Calculated properties

transition-state theory on r2SCAN+rVV10 gives the reaction CH3S* → CH3* + S* at a full inhibitor layer of methanethiol (bound by MeSH → CH3S* + ½ H2; 6.2 per nm²) on bare TiN(100) slab (supercell area of 1.78 nm²) (remark: this method missed its lab check on layers' densities and losses; the product can fall back, so it assumes a further step that takes 1 s; the products may lie far above their lowest places) a log10 of the net rate per site in s⁻¹, ignoring competing reactions (150 °C) of -11.0, a log10 of the net rate per site in s⁻¹, ignoring competing reactions (250 °C) of -8.9, a log10 of the net rate per site in s⁻¹, ignoring competing reactions (350 °C) of -7.5 and a log10 of the net rate per site in s⁻¹, ignoring competing reactions (450 °C) of -6.5. transition-state theory on rev-vdW-DF2//r2SCAN+rVV10 gives the reaction Ru(EtCp)2 → Ru(EtCp)* + EtCp* (Ru(EtCp)2 = bis(ethylcyclopentadienyl)ruthenium) at a full inhibitor layer of bis(dimethylamino)dimethylsilane (bound by SiMe2(NMe2)2 → SiC6H17N2* + ½ H2; 0.7 per nm²) on pristine Co(0001) (A = 1.47 nm², P = 10 Pa) (remark: not checked against measurements; from a constrained structure, not a true saddle; the inhibitors move aside, over an unknown barrier; with estimated vibrations) a log10 of the net rate per site in s⁻¹, ignoring competing reactions (150 °C) of 4.1, a log10 of the net rate per site in s⁻¹, ignoring competing reactions (250 °C) of 3.7 and a log10 of the net rate per site in s⁻¹, ignoring competing reactions (350 °C) of 2.7. transition-state theory on HSE06-D3(BJ)//r2SCAN+rVV10 gives the reaction MoCl5 → MoCl4* + Cl* (opening one of the surface's Si-O bonds) on a-SiO2 substrate with 4.1 Si-CH3 sites per square nanometre (A = 1.45 nm², P = 10 Pa) (remark: r2SCAN+rVV10 missed its lab check on sticking probabilities; may include the release of crowding strain; one patch of a glass that a learned potential made; the product can fall back, so it assumes a further step that takes 1 s; the slab may have a lower form; with estimated vibrations) a log10 of the net rate per site in s⁻¹, ignoring competing reactions (150 °C) of -25.2, a log10 of the net rate per site in s⁻¹, ignoring competing reactions (250 °C) of -22.8, a log10 of the net rate per site in s⁻¹, ignoring competing reactions (350 °C) of -21.2 and a log10 of the net rate per site in s⁻¹, ignoring competing reactions (450 °C) of -20.0. transition-state theory on r2SCAN+rVV10 gives the reaction [C11H19O2]* + HfCp(NMe2)3 → NMe2* + [C11H19O2]Hf(C5H5)(NMe2)2* (HfCp(NMe2)3 = (cyclopentadienyl)tris(dimethylamido)hafnium) at a full inhibitor layer of 2,2,6,6-tetramethyl-3,5-heptanedione (enol) (bound by Hthd + OH* → C11H19O2* + H2O; 1.7 per nm²), less one molecule per cell, on amorphous HfO2 film surface with an areal OH density of 6.7/nm² (A = 1.19 nm², P = 10 Pa) (remark: not checked against measurements; a product has no bond to the surface, and might desorb; from a constrained structure, not a true saddle; one patch of a glass that a learned potential made; with estimated vibrations) a log10 of the net rate per site in s⁻¹, ignoring competing reactions (150 °C) of -22.6, a log10 of the net rate per site in s⁻¹, ignoring competing reactions (250 °C) of -19.1 and a log10 of the net rate per site in s⁻¹, ignoring competing reactions (350 °C) of -16.7. transition-state theory on ωB97M-V//r2SCAN+rVV10 predicts that the reaction Mo(CO)6 → Mo(CO)5* + CO at a full inhibitor layer of HCOOH (bound by HCOOH + NH2* → CHO2* + NH3; 4.3 per nm²), less one molecule per cell, on amorphous Si3N4 with 4.3 NH2 and 4.3 NH per nm² (1.16 nm² cell, gas at 10 Pa) (remark: not checked against measurements; its edge-sharing tetrahedra may be unusually reactive; one patch of a glass that a learned potential made; the slab has a lower form; with estimated vibrations) has a log10 of the net rate per site in s⁻¹, ignoring competing reactions (150 °C) of -8.4, a log10 of the net rate per site in s⁻¹, ignoring competing reactions (250 °C) of -6.7 and a log10 of the net rate per site in s⁻¹, ignoring competing reactions (350 °C) of -5.6. transition-state theory on optB88-vdW//r2SCAN+rVV10 gives the reaction MoO2Cl2 → MoO2Cl* + Cl* at a full inhibitor layer of 3-hexyne (bound by hexyne → C6H9* + ½ H2; 3.2 per nm²), less one molecule per cell, on pristine Ru(0001) (A = 1.57 nm², P = 10 Pa) (remark: not checked against measurements; from a constrained structure, not a true saddle; the top may be a constrained point on the way into the layer; with estimated vibrations) a log10 of the net rate per site in s⁻¹, ignoring competing reactions (250 °C) of 2.9, a log10 of the net rate per site in s⁻¹, ignoring competing reactions (400 °C) of 2.1 and a log10 of the net rate per site in s⁻¹, ignoring competing reactions (550 °C) of -0.4. transition-state theory on r2SCAN+rVV10 gives the reaction CoCp(CO)2 → Co(C5H5)(CO)* + CO (CoCp(CO)2 = dicarbonyl(cyclopentadienyl)cobalt) on amorphous Al2O3 film surface with an areal OH density of 7.2/nm² (A = 1.11 nm², P = 10 Pa) (remark: this method missed its lab check on sticking probabilities; includes a surface proton's move; one patch of a glass that a learned potential made; the slab has a lower form; with estimated vibrations) a log10 of the net rate per site in s⁻¹, ignoring competing reactions (150 °C) of -8.9, a log10 of the net rate per site in s⁻¹, ignoring competing reactions (250 °C) of -7.2, a log10 of the net rate per site in s⁻¹, ignoring competing reactions (350 °C) of -6.1 and a log10 of the net rate per site in s⁻¹, ignoring competing reactions (450 °C) of -5.2. transition-state theory on optB88-vdW//r2SCAN+rVV10 gives the reaction Si-H* + MoCl5 → Si-MoCl4* + HCl at a full inhibitor layer of butylphosphonic acid (bound by BuPO3H2 + H* → PC4H10O3* + H2; 5.1 per nm²), less one molecule per cell, on H-terminated Si(100)-(2×1), one H per surface dimer atom (A = 1.18 nm², P = 10 Pa) (remark: not checked against measurements; a higher saddle may lie on the way; an unconfirmed saddle; the separated products may be too high; with estimated vibrations) a log10 of the net rate per site in s⁻¹, ignoring competing reactions (250 °C) of -22.4, a log10 of the net rate per site in s⁻¹, ignoring competing reactions (400 °C) of -17.4 and a log10 of the net rate per site in s⁻¹, ignoring competing reactions (550 °C) of -14.2. transition-state theory on rev-vdW-DF2//r2SCAN+rVV10 gives the reaction MoCp2H2 → MoH(C5H5)2* + H* (MoCp2H2 = bis(cyclopentadienyl)dihydridomolybdenum) at a full inhibitor layer of butanethiol (bound by BuSH → C4H9S* + ½ H2; 5.9 per nm²), less one molecule per cell, on pristine Mo(110) (A = 1.54 nm², P = 10 Pa) (remark: not checked against measurements; assumes that the H is carried off; from a constrained structure, not a true saddle; the inhibitors move aside, over an unknown barrier; the top may be a constrained point on the way into the layer; with estimated vibrations) a log10 of the net rate per site in s⁻¹, ignoring competing reactions (150 °C) of -13.7, a log10 of the net rate per site in s⁻¹, ignoring competing reactions (250 °C) of -11.3 and a log10 of the net rate per site in s⁻¹, ignoring competing reactions (350 °C) of -9.7. transition-state theory on r2SCAN+rVV10 predicts that the reaction [C4H9S]* + TaCl5 → Cl* + [C4H9S]TaCl4 at a full inhibitor layer of butanethiol (bound by BuSH → C4H9S* + ½ H2; 6.1 per nm²), less one molecule per cell, on pristine Cu(111) (A = 1.48 nm², P = 10 Pa) (remark: not checked against measurements; from a constrained structure, not a true saddle; the top may be a constrained point on the way into the layer; with estimated vibrations) has a log10 of the net rate per site in s⁻¹, ignoring competing reactions (250 °C) of -4.2, a log10 of the net rate per site in s⁻¹, ignoring competing reactions (400 °C) of -3.4 and a log10 of the net rate per site in s⁻¹, ignoring competing reactions (550 °C) of -2.9. transition-state theory on rev-vdW-DF2//r2SCAN+rVV10 gives the reaction [C4H9O3P]H* + MoO2Cl2 → [C4H9O3P]MoO2Cl* + HCl at a full inhibitor layer of butylphosphonic acid (bound by BuPO3H2 + OH* → PC4H10O3* + H2O; 3.4 per nm²) on a-MoO3 surface (4.1 OH nm⁻²) representing the native oxide of molybdenum (A = 1.46 nm², P = 10 Pa) (remark: not checked against measurements; a chelated product may be lower; from a constrained structure, not a true saddle; one patch of a glass that a learned potential made; with estimated vibrations) a log10 of the net rate per site in s⁻¹, ignoring competing reactions (250 °C) of -1.1, a log10 of the net rate per site in s⁻¹, ignoring competing reactions (400 °C) of -1.1 and a log10 of the net rate per site in s⁻¹, ignoring competing reactions (550 °C) of -1.1. transition-state theory on rev-vdW-DF2//r2SCAN+rVV10 predicts that the reaction N-H* + HfCpCl3 → N-Hf(C5H5)Cl2* + HCl (HfCpCl3 = trichloro(cyclopentadienyl)hafnium) on AlN(0001), with NH2 on three in four of the top Al atoms and NH3 on the rest (1.00 nm² cell, gas at 10 Pa) (remark: this method missed its lab check on sticking probabilities; the adsorbed by-product has given its proton to another atom; the polar slab has an unscreened field) has a log10 of the net rate per site in s⁻¹, ignoring competing reactions (150 °C) of -10.8, a log10 of the net rate per site in s⁻¹, ignoring competing reactions (250 °C) of -9.3, a log10 of the net rate per site in s⁻¹, ignoring competing reactions (350 °C) of -8.3 and a log10 of the net rate per site in s⁻¹, ignoring competing reactions (450 °C) of -7.6.